DFT results

- SbSiTe3 in R-3, rhombohedral: r2SCAN meta-GGA total magnetic moment per atom 0.00 μB/atom
- ZrCu2Ba2S5 in C2/m, monoclinic: r2SCAN meta-GGA total magnetic moment per atom 0.00 μB/atom